First-principles data

TiP₂S₆ (space group R3), 2D sheet, 2 layers by DFT (LDA) → valence band maximum below the vacuum level 6.56 eV
MgWO4 (space group I41/a) by DFT-HSE06 → formation energy from the elements -2.34 eV atom⁻¹; vs experimental value: MgWO4 (P2/c): formation enthalpy = -2.647 eV/atom (298 K)
(1 0 0)-oriented cobalt monogermanide surface (space group Pnma), 13.4 Å film by vdW-DF-cx (remark: doubtful) → work function Φ 4.67 eV
(1 0 0)-oriented Ti₃Bi surface (space group I4/mcm), 10.7 Å film by BEEF-vdW → theoretical E_gap 0.00 eV; vs experimental value: bulk Ti3Bi (phase not stated): band gap = 0 eV (a metal, no gap)